Calculated properties

tetragonal ordered In0.5Ga0.5P (space group #112) / a fit to the RPA's screening (on r2SCAN's bands) / inverse screening length 1.21 Å⁻¹
HgZn6Ge7F42 (space group R-3) / DFT-r2SCAN / density 4.70 g/cc / E_hull (compound itself excluded from the hull) 6 meV/atom / cohesive energy per atom 3.90 eV per atom
rhombohedral CaPoO3 (space group #148) / DFT-r2SCAN / G 37 GPa / E 94 GPa
rhombohedral quicksilver(10-14) surface (space group #166) / DFT-r2SCAN / surface energy σ 0.32 J/m2
tetragonal RbK2Tl2In2I7 (space group #139), H interstitial defect (H_i) / r2SCAN, against HSE06's band edges / energy of the defect's acceptor level (E_VBM = 0) 0.93 eV / distance of the deepest charge transition level from the closer band edge 0.93 eV
triclinic ordered Rb1.75Li0.25Pb2O3(100) surface (space group #1) / DFT-r2SCAN / surface energy σ 0.34 J/m2
monoclinic gallium sesquitelluride (space group #9) / r2SCAN+rVV10 / magnetic moment 0.00 μ_B/atom
hexagonal TiInB (space group #187) / DFT-r2SCAN / G 71 GPa / E 179 GPa
monoclinic ZnHfZrN3 (space group #8) / DFT-r2SCAN / magnetic moment 0.00 μ_B/atom
orthorhombic Ba4Zn5As4O3 (space group #20) / r2SCAN+rVV10 / density 6.06 g/cc / E_hull (compound itself excluded from the hull) 26 meV/atom / cohesive energy per atom 3.83 eV per atom
orthorhombic PdPtCdSn(010) surface (space group #63) / DFT-PBEsol / surface energy σ 0.94 J/m2
monoclinic In3AsSe3 (space group #8) / HSEsol / magnetic moment 0.00 μ_B/atom
tetragonal Cu2ZnTiS4 (space group #111) / DFT-HSE06 / E_f -0.80 eV per atom
Li2WO4·H2O (space group Pna21) / DFT-r2SCAN / volume per atom 12.7 Å^3/atom
monoclinic CsHf4O7N (space group #15) / DFT-r2SCAN / bulk modulus B 55 GPa
Zr2TaAlC2 (space group P63/mmc), (20-21) surface / DFT-r2SCAN / surface energy σ 2.02 J/m2